When orthorhombic PdTa5 (Cmmm, No. 65) is calculated with rev-vdW-DF2, the density of states within about 0.4 eV of the Fermi energy is 0.912 states/eV per atom. We ran DFT (PBEsol) on B1 InN and found that its density of states within about 0.4 eV of the Fermi energy is 0.144 states/eV per atom. When TiV3Mo2Ru2N4 (C2) is calculated with optPBE-vdW, the density of states within about 0.4 eV of the Fermi energy is 0.723 states/eV per atom and the ΔH_mix relative to Ti2MoRuN2 (Imm2) and V2MoRuN2 (Imm2) is 7.425 meV atom⁻¹. We ran DFT (PBEsol) on 2H-Ag and found that its density of states within about 0.4 eV of the Fermi energy is 0.290 states/eV per atom and its highest Gamma-point phonon wavenumber of the calculated cell is 176.5 cm⁻¹. We ran TASK on monoclinic CaBaN4 (C2, No. 5) and found that its density of states within about 0.4 eV of the Fermi energy is 0.470 states/eV per atom. When cubic GaSc3O (Pm-3m, No. 221) is calculated with DFT-LDA, the density of states within about 0.4 eV of the Fermi energy is 0.643 states/eV per atom. We ran DFT (r2SCAN) on Sr3Ca3Pt3Ag2Au (C2) (+2.4% biaxial strain in the (100) plane) and found that its density of states within about 0.4 eV of the Fermi energy is 0.389 states/eV per atom, its E_strain is 8.789 meV atom⁻¹ and its mean in-plane stress σ∥ (positive = tensile) is 2.111 GPa. When tetragonal Al3Ni2Ti (P4/mmm, No. 123) is calculated with HISS, the density of states within about 0.4 eV of the Fermi energy is 0.340 states/eV per atom. We ran optPBE-vdW on monoclinic InZr2C (Cm, No. 8) and found that its density of states within about 0.4 eV of the Fermi energy is 0.423 states/eV per atom. When monoclinic CSi2 (P2/m, No. 10) is calculated with MS2, the density of states within about 0.4 eV of the Fermi energy is 0.147 states/eV per atom. When monoclinic PdNiV4 (P2/m, No. 10) is calculated with optB88-vdW, the density of states within about 0.4 eV of the Fermi energy is 1.056 states/eV per atom. We ran vdW-DF3-opt2 on TaW4Mo (Pm) and found that its density of states within about 0.4 eV of the Fermi energy is 0.442 states/eV per atom. When triclinic Pt5Ge (P-1, No. 2) is calculated with hybrid DFT (HSE06), the density of states within about 0.4 eV of the Fermi energy is 0.570 states/eV per atom. When Sn7Si5C2 (R3m) is calculated with r2SCAN+SOC, the density of states within about 0.4 eV of the Fermi energy is 0.271 states/eV per atom. When rhombohedral Ge3ScGaTe6 (R3m, No. 160) is calculated with rVV10, the density of states within about 0.4 eV of the Fermi energy is 0.375 states/eV per atom. When rhombohedral Cu3CrTe3Se (R3m, No. 160) is calculated with HISS, the density of states within about 0.4 eV of the Fermi energy is 0.358 states/eV per atom, the spin polarization near the Fermi level is 35.90 %, the maximum spin magnetic moment on a single atom is 3.198 μ_B and the ΔH_mix relative to CrCu3Se4 (P-43m) and CrCu3Te4 (P-43m) is 1.66 meV atom⁻¹.